Computed values

PBE predicts that HfW<sub>3</sub>O<sub>8</sub> [C2/m, monoclinic] has a mean atomic volume of 11.7 A^3/atom.
r²SCAN predicts that cobalt blue (CoAl<sub>2</sub>O<sub>4</sub>) (remark: not the ground state) has a mean atomic volume of 9.5 A^3/atom.
PBEsol gives CdZnW2O8 [P2] (+2% uniaxial strain along [010]) a CBM effective mass of 1.64 m₀.
PET-OMat-S (machine-learned potential) predicts that Fe<sub>2</sub>Pt<sub>3</sub>Ni<sub>3</sub> [P-4m2, tetragonal] has a stiffness matrix element C44 of 111.6 GPa, a VRH Poisson's ratio of 0.113, a polycrystalline P-wave velocity of 3.813 km/s, a polycrystalline transverse sound velocity of 2.519 km/s and a θ<sub>D</sub>^el of 349.1 K.
rVV10 gives SnPBr [P3m1, trigonal] a theoretical E<sub>gap</sub> of 0.32 eV.
WC gives ordered InSe<sub>0.5</sub>S<sub>0.5</sub> [R3m, rhombohedral] an orientationally averaged effective hole mass (harmonic average) of 0.135 m₀.
r²SCAN gives CoCrF<sub>5</sub> [Cmcm, orthorhombic] a net magnetization of 0.86 Bohr magnetons per atom.
MACE-MPA-0 (machine-learned potential) gives CdTiCo<sub>6</sub>C<sub>2</sub> [P4/mmm, tetragonal] a G<sub>VRH</sub> of 87.38 GPa, a polycrystalline Young's modulus (Hill) of 229.7 GPa, a stiffness matrix element C11 of 359.9 GPa, a stiffness matrix element C12 of 125.8 GPa, a stiffness matrix element C13 of 127.8 GPa and a stiffness matrix element C33 of 372.6 GPa.
r²SCAN predicts that NaBi<sub>2</sub> [Fd-3m, cubic] has a density of 7.107 g/cc, an average nearest-neighbor distance of 3.506 Å, a unit cell dimension a of 9.376 Å and an average distance from the Na site to its 16 nearest neighbors of 3.930 Å.
PBE predicts that Mg<sub>7</sub>Dy<sub>13</sub>Co<sub>4</sub> [R3m, rhombohedral] has a formation energy of -0.14 eV per atom.
r²SCAN gives HgZn<sub>4</sub>Se<sub>4</sub>Te [Imm2, orthorhombic] (+2.4% biaxial strain in the (001) plane, other dimensions held) an orientationally averaged effective hole mass (harmonic average) of 0.199 m₀.
PBEsol predicts that ordered Ge<sub>0.5</sub>Si<sub>2.5</sub>N<sub>4</sub> [Pm, monoclinic] (-3% biaxial strain in the (001) plane) has a mean atomic volume of 10.4 A^3/atom.